Simulation summary

Formula & Space group & Case & Functional & Largest local spin magnetic moment μ$_{spin}$ [Bohr magnetons] \\
\hline
magnesium chromium fluoride (MgCrF$_{6}$) & P312 & (11$\bar{2}$0) face, d$_{slab}$ = 9.6 Å & r²SCAN & 1.875 \\